{"formula": "KSe4TeTl", "sg": "Cm, no. 8", "case": "under biaxial strain of +1.6% in the (001) plane", "xc": "GGA-PBEsol", "calculated min. direct gap [eV]": 0.662}
{"formula": "Cd4Zn3Se7", "sg": "R3m", "case": "on the lattice of Cd4Zn3S7", "xc": "revPBE0+SOC", "calculated min. direct gap [eV]": 2.534}
{"formula": "ZB gallium(III) arsenide", "case": "uniaxial [001] strain of +3%", "xc": "GGA-PBEsol", "calculated min. direct gap [eV]": 0.238, "experiment": "unstrained GaAs (zincblende, F-43m): band gap 1.43 eV"}
{"formula": "AlBGa4N6", "sg": "R3, no. 146", "xc": "HSE", "calculated min. direct gap [eV]": 4.073}
{"formula": "As2BiH3Sr3Zn3", "sg": "R3, no. 146", "case": "at 7.5 gigapascals", "xc": "r²SCAN", "calculated min. direct gap [eV]": 1.730}
{"formula": "MgCdZn5O7", "sg": "R3m", "xc": "DD-PBE0", "calculated min. direct gap [eV]": 1.870}
{"formula": "CdCu2O8V2Zn", "sg": "C2/m, no. 12", "case": "ε_biax = +4.5% in the (001) plane, all other strains zero", "xc": "LDA", "calculated min. direct gap [eV]": 1.224}
{"formula": "B3P2Sb", "sg": "Imm2, no. 44", "case": "uniaxial [100] strain of +3.6%", "xc": "HSE", "calculated min. direct gap [eV]": 1.476}